DFT results

r2SCAN molecular dynamics run on bare Si(111), with adatoms and rest atoms (2×2), one impact of a neutral 25 eV Ar atom, incident at 0° to the surface normal, trajectory 1.28 Å and 1.35 Å from two Si atoms at 1.3 Å and 1.8 Å below the top respectively, 0 K slab, depth zero at the host's highest atom and increasing inward (remark: one trajectory, not a mean) finished: kinetic energy of the projectile (at 34.5 fs) = 8.81 eV, kinetic energy of the projectile (at 45 fs) = 6.91 eV, kinetic energy of the projectile (at 87.2 fs) = 1.55 eV, kinetic energy of the projectile (at 165.2 fs) = 2.80 eV, kinetic energy of the projectile (at 237.2 fs) = 2.90 eV, kinetic energy of the projectile (at 288.2 fs) = 3.34 eV
r2SCAN molecular dynamics run on amorphous SiO₂ surface with a free OH density of 1.4 nm⁻², one impact of a neutral 50 eV Ar atom, incident along the normal, aimed at a point 0.1 Å from the highest Si atom, on a line that passes 1.28 Å from O at the top and 1.96 Å from H 0.1 Å above the top, slab at 0 K, depths below the host's highest atom, negative above it (remark: one trajectory, not a mean; a learned potential made the glass) finished: kinetic energy of the projectile (at 0.8 fs) = 50.01 eV, kinetic energy of the projectile (at 5 fs) = 49.85 eV, kinetic energy of the projectile (at 9.2 fs) = 48.51 eV, kinetic energy of the projectile (at 13.6 fs) = 42.39 eV, kinetic energy of the projectile (at 18.4 fs) = 26.17 eV, kinetic energy of the projectile (at 20.9 fs) = 12.27 eV
r2SCAN molecular dynamics run on clean W(100) surface, one impact of a neutral 25 eV He atom, normal incidence, impact parameters 1.86 and 1.99 Å to two top-layer W atoms, slab at 0 K, depth measured from the topmost host atom, positive inward (remark: one trajectory, not a mean) finished: kinetic energy of the projectile (at 0.4 fs) = 24.93 eV, kinetic energy of the projectile (at 2.3 fs) = 24.77 eV, kinetic energy of the projectile (at 4.1 fs) = 24.40 eV, kinetic energy of the projectile (at 6 fs) = 23.60 eV, kinetic energy of the projectile (at 8 fs) = 22.00 eV, kinetic energy of the projectile (at 10 fs) = 19.35 eV